[ωB97M-V//r2SCAN+rVV10] amorphous Si3N4 with 4.3×10¹⁴ cm⁻² NH2 and 4.3×10¹⁴ cm⁻² NH, reaction phenol → OPh* + H* (by O-H scission, opening one of the surface's Si-N bonds), simulation cell cross-section 1.16 nm² (remark: not checked against measurements; its edge-sharing tetrahedra may be unusually reactive; one patch of a glass that a learned potential made; the slab has a lower form): reaction energy (from the separated reactants to the adsorbed products) = -1.48 eV
[PBEsol] PdAl [P213, cubic], interstitial oxygen atom (remark: not checked against measurements): formation energy relative to that of O's most stable site (extreme Pd-rich limit, where a native defect costs no energy) = 0.00 eV, formation energy relative to that of O's most stable site (extreme Al-rich limit, where a native defect costs no energy) = 0.90 eV, formation energy relative to that of O's most stable site (chemical potentials midway between their two extremes) = 0.10 eV
[scalar-relativistic Hartree-Fock] N–Ir pair (neutral atoms, isolated), lowest state found, head-on (180° c.m. scattering), c.m. energies (remark: not checked against measurements; lacks spin-orbit coupling, which matters here): distance of closest approach (at 3 eV) = 1.366 Å, distance of closest approach (at 10 eV) = 1.220 Å, distance of closest approach (at 30 eV) = 1.057 Å, distance of closest approach (at 100 eV) = 0.855 Å
[rev-vdW-DF2] the reaction CH3CCH* + O* → CH2CCH* + OH* on W(110): C-H distance in the transition state (breaking bond) = 1.50 Å, H-O distance in the transition state (forming bond) = 1.18 Å, magnitude of the transition state's imaginary frequency (rigid slab) = 1229 cm-1, net Bader charge on the adsorbate in the transition state = -2.11 e, zero-point correction to the forward barrier = -0.15 eV